Simulation summary

Compound	Space group	System	Method	Remark	Result
YGaN2	P3m1, trigonal	-	PET-OMAD-S (machine-learned potential)	-	single-crystal elastic constant C44 31.95 GPa; Hill-averaged Poisson ratio 0.375; longitudinal sound velocity vl (polycrystalline) 5.807 km/s; transverse sound velocity vt of the polycrystalline aggregate 2.598 km/s; Debye temperature from elastic constants 356.7 K
Na2LiBa3SbBi2	Amm2, orthorhombic	-	r²SCAN	-	transverse sound velocity vt of the polycrystalline aggregate 1.857 km/s; Debye temperature from elastic constants 185.8 K
La2Fe4AsPN2	Amm2, orthorhombic	-	DFT-LDA	-	magnetic moment per atom 0.83 μB per atom
Ca3Pd	-	(010) slab, ca. 10 Å thick, outermost calcium exchanged for barium	r²SCAN	-	work function Φ 2.24 eV
InAl2	P-3m1, trigonal	Ga(Al) defect, sublattice concentration 1/18	GGA-PBEsol	-	density of states within about 0.4 eV of the Fermi energy 0.423 states/eV per atom
WPd4Au	Pmmm, orthorhombic	(110) facet, 6.8 Å slab	HSE12	-	density of states within about 0.2 eV of the Fermi energy 0.403 states/eV per atom
Sc2Mo2BC2	P1, triclinic	-	r²SCAN	-	atomic volume 13.4 A^3/atom
Hf3TiBi2P2	P3m1, trigonal	-	r²SCAN	-	formation energy per atom -0.90 eV/atom
Ta3MoZn8	P3m1	neutral Zn vacancy (site 2 of 4), 36-atom cell, from the pure elements	r²SCAN+SOC	doubtful: it includes the strain energy of another functional's geometry	defect formation enthalpy ΔHf 2.09 eV
MgNiPd3Ag4	Imm2, orthorhombic	-	EAM (force field)	-	bulk elastic modulus 112 GPa
BaIr2BAs	I4mm, tetragonal	(100) facet, 7.9 Å slab	HSE	-	calculated band gap 0.00 eV
L12 Ni3Fe	Pm-3m, cubic	Ta(Ni) defect, sublattice concentration 1/24	PBEsol+SOC	doubtful	net spin magnetic moment per cell 34.97 Bohr magnetons